Simulation summary

PET-MAD-S 1.6+D3(BJ) (machine-learned potential) run on SrBaNaO6At (space group F-43m, No. 216) finished: shear modulus (Hill average) = 59.40 GPa, Young's modulus (Hill average) = 145.8 GPa, highest zone-centre vibration of the computed cell = 704.3 cm⁻¹, Poisson's ratio (Hill average) = 0.227, longitudinal speed of sound in a polycrystal = 5.167 km/s, transverse speed of sound in a polycrystal = 3.070 km/s
MACE-MPA-0 (machine-learned potential) run on SnRuVTi (space group F-43m, No. 216) finished: shear modulus (Hill average) = 58.05 GPa, Young's modulus (Hill average) = 156.6 GPa, elastic constant C11 = 238.6 GPa, elastic constant C12 = 139.5 GPa, elastic constant C44 = 64.50 GPa, Poisson's ratio (Hill average) = 0.349